DFT results

ordered Zn0.25Hg0.75S (space group P63mc) by LDA (remark: doubtful: it includes the strain energy of another functional's geometry) => alloy formation enthalpy from the P63mc parent compounds ZnS and HgS 10.68 meV/atom
Zn3HgS4 (space group P63mc) by HSE12s (remark: doubtful: it includes the strain energy of another functional's geometry) => alloy formation enthalpy from the P63mc parent compounds ZnS and HgS 8.781 meV/atom